Computed values

- PuTe [Pm-3m]: r2SCAN+rVV10 mean Bader charge on plutonium atoms 1.13 e, mean Bader charge on tellurium atoms -1.13 e
- CrPdPt6 [P4/mmm]: r2SCAN meta-GGA mean Bader charge on chromium atoms 1.23 e, mean Bader charge on palladium atoms 0.15 e, mean Bader charge on platinum atoms -0.23 e